{"compound": "the gas-phase reaction Al(SiCl3)Cl2 → AlCl2 + SiCl3", "method": "a collision-limit estimate on PBE0-D3(BJ)", "remark": "not checked against measurements", "log10 of an upper bound on the high-pressure rate constant in s⁻¹ (200 °C)": -12.4, "log10 of an upper bound on the high-pressure rate constant in s⁻¹ (300 °C)": -7.0, "log10 of an upper bound on the high-pressure rate constant in s⁻¹ (400 °C)": -3.2}